4H-SiC, In_Si center, 4H polytype, charge 0, spin 1/2, on the hexagonal site of Si, about C1 symmetry, nucleus: C with 4 Si at 1.88 to 1.89 Å, 5.93 Å from the atom with the most spin by DD-PBE0 on HSE06 geometries -> isotropic HFCC for ¹³C 6.76 MHz, axial component b of the carbon-13 hyperfine tensor (A∥ = a + 2b) 8.81 MHz, atomic spin population (Voronoi partitioning) 0.077 electrons